Calculated properties

rhombohedral BaRhPd₂Ga₄ [#166], (11-20) facet, 10.6 Å film by MACE-MPA-0 (machine-learned potential) → surface formation energy 0.75 J/m^2
tetragonal CoPtCu₂ [#119], (100) facet, 5.5 Å film by EAM (force field) → surface formation energy 2.21 J/m^2